Simulation summary

## pyrochlore Sc2Si2O7 [Fd-3m]
r2SCAN meta-GGA results
net moment: 0.0 μB/atom

## Ni<sub>5</sub>Ce<sub>2</sub>C<sub>3</sub> [P4/mbm]
r2SCAN meta-GGA results
remark: the magnetic order is undecided
net moment: 0.2 μB/atom

## SnY<sub>3</sub>Te<sub>2</sub> [C2/c]
r2SCAN meta-GGA results
net moment: 0.0 μB/atom

## YMn2Si2 [I4/mmm]
r2SCAN meta-GGA results
net moment: 0.0 μB/atom

## Y<sub>4</sub>Ba<sub>3</sub>O<sub>9</sub> [R32]
r²SCAN+rVV10 results
net moment: 0.0 μB/atom

## Cu<sub>4</sub>Rh [I4/m]
r2SCAN meta-GGA results
net moment: 0.0 μB/atom

## MgGeP2 [I-42d]
r²SCAN+rVV10 results
net moment: 0.0 μB/atom

## YCr2Al20 [Fd-3m]
r2SCAN meta-GGA results
net moment: 0.1 μB/atom

## Bi<sub>6</sub>Y<sub>17</sub>LuO<sub>36</sub> [P1]
r²SCANh results
net moment: 0.0 μB/atom

## vanadium pentoxide [Pnma]
r²SCAN+D4 results
net moment: 0.0 μB/atom

## 2H-tantalum diselenide
optB86b-vdW results
net moment: 0.0 μB/atom

## PdGeSb [P2<sub>1</sub>3]
r²SCAN+rVV10 results
net moment: 0.0 μB/atom